GGA-PBEsol run on SrHfPd2 [P4/mmm] finished: lowest optical phonon at the zone centre (negative if imaginary) = 65.63 cm⁻¹
r²SCAN run on (110)-oriented Y2CuO4 surface [Cmce], t_film = 7.4 Å finished: density of states within about 0.2 eV of the Fermi level = 0.209 states/eV per atom